{"compound": "AlSb (F-43m) with C on 6.25% of the Sb sites (1.1×10²¹ cm⁻³)", "system": "periodic array of neutral dopants, at the undoped r2SCAN+rVV10 lattice", "method": "DFT (r2SCAN)", "remark": "not checked against measurements", "mean lattice strain Δa/a on cell relaxation [%]": -1.762, "relative change in lattice parameter per unit dopant concentration [Å³]": -16.46, "theoretical ΔEg from dopant-induced strain only [eV]": -0.073}